DFT results

When Li2In3Sn2Pb (Pmmm) (-0.75% biaxial strain parallel to (001)) is calculated with PBE, the largest Pb–ligand distance in the first coordination shell is 3.360 Å and the ε_⊥ (normal to the (001) plane) is 0.898 %.
We ran PBEsol on Ti3TaO8 (Immm) and found that its average volume per atom is 10.8 Å^3/atom.
When HgSeWO6 (P-42_1m) is calculated with PBE0@PBE, the calculated bandgap is 4.50 eV.
When a two-dimensional structure of SnS2 is calculated with r²SCAN, the electron affinity is 5.15 eV.